{"formula": "InMg5", "sg": "No. 155", "xc": "r²SCAN", "atomic volume [A^3/atom]": 22.5}
{"formula": "Mg2MnPd3", "sg": "No. 164", "xc": "SevenNet-l3i5 (machine-learned potential)", "remark": "not the ground state; without LO-TO splitting", "highest phonon wavenumber at q = 0 (without LO–TO splitting) [cm-1]": 256}
{"formula": "S8Sn3Ta", "sg": "No. 10", "case": "substitutional Cl on the S site (Cl_S) (site 1 of 4), 1 out of 16", "xc": "rVV10", "energy of substitution [eV]": -0.55}
{"formula": "AgCl", "sg": "No. 160", "case": "(11-20) surface, film thickness 8.4 Å", "xc": "HSE", "EA [eV]": 4.48, "measured": "AgCl (Fm-3m): electron affinity = 3 eV"}
{"formula": "HfZrSe2Te2", "sg": "Pm", "case": "neutral Se-on-Te antisite (site 1 of 4), 24-atom cell", "xc": "r2SCAN+D3(BJ)", "DOS within ~0.4 eV of EF [states/eV per atom]": 0.145}
{"formula": "Au2C3S2Se", "sg": "No. 2", "xc": "GGA-PBEsol", "ΔHf [eV atom⁻¹]": 0.17}
{"formula": "Ag4Al3Co", "sg": "No. 160", "case": "neutral Ag vacancy (V_Ag) (site 4 of 4), 32-atom host supercell, chemical potentials taken from the elemental phases", "xc": "GGA-PBEsol", "energy of formation [eV]": 0.93}
{"formula": "AgAu", "sg": "No. 187", "case": "(11-20) surface, film thickness 8.6 Å", "xc": "r2SCAN+rVV10", "calculated electronic band gap [eV]": 0.00}
{"formula": "Ag2Al2Sr", "sg": "No. 129", "case": "(110) surface, film thickness 4.4 Å", "xc": "r2SCAN+SOC", "work function Φ [eV]": 3.39}
{"formula": "A15 AuTa3", "sg": "No. 223", "case": "substitutional Y on the Au site (Y_Au), 1 out of 8", "xc": "rMS-RPBEl", "remark": "doubtful: it includes the strain energy of another functional's geometry", "energy of substitution [eV]": 2.54}
{"formula": "GeSn", "sg": "No. 194", "case": "(0001) surface, 14.1-Å-thick slab passivated with hydrogen", "xc": "r²SCAN", "film thickness t between the outermost non-hydrogen atom centers [Å]": 11.22, "closest contact distance among atoms other than hydrogen [Å]": 2.450}
{"formula": "AsCdGeP", "sg": "No. 5", "xc": "LDA", "calculated E_gap (HOMO-LUMO) [eV]": 0.120}